Computed values

At the r2SCAN+rVV10 level, amorphous SiLaHfOx (Si:La:Hf = 37:36:27) (remark: a learned potential made the glass) shows a vibrational specific heat (harmonic, T = 100 K) of 0.163 J/g·K, a vibrational specific heat (harmonic, T = 150 K) of 0.236 J/g·K, a vibrational specific heat (harmonic, T = 200 K) of 0.292 J/g·K, a vibrational specific heat (harmonic, T = 250 K) of 0.335 J/g·K, a vibrational specific heat (harmonic, T = 300 K) of 0.368 J/g·K and a vibrational specific heat (harmonic, T = 400 K) of 0.413 J/g·K.
According to r2SCAN, amorphous InHfOx (In:Hf = 70:30) (remark: a learned potential made the glass) has a total dielectric constant (electronic + ionic) of 17.521.